DFT results

- monoclinic Al2N6Sc3Y (space group C2/m, No. 12), neutral Y-on-Sc antisite (Y_Sc) (site 2 of 2), 36-atom cell: r²SCAN average outward relaxation of the first-neighbor shell around the defect 0.083 Å, largest displacement magnitude among host-lattice atoms 0.112 Å